First-principles data

a Si vacancy near the interface of SiO2 on 4H-SiC(1-100), 1.1 Å into the 4H-SiC from interface 2, at a site bonded to 3 C + 1 O by HSE06 hybrid DFT (remark: one site in one model; one charge is only metastable; includes a wider rearrangement of the stack; its rebonding leaves an atom further out short of a bond; not converged with the cell's size; this method missed its lab check) -> E(-3/-4) − E$_V$ in terms of the 4H-SiC valence band edge 3.88 eV, depth of the -3/-4 charge transition level below the conduction band edge of 4H-SiC -0.75 eV, -3/-4 trap level above the valence band edge of amorphous SiO$_2$ 6.38 eV, thermodynamic transition level (-3/-4), energy below the conduction band minimum of amorphous SiO$_2$ 1.09 eV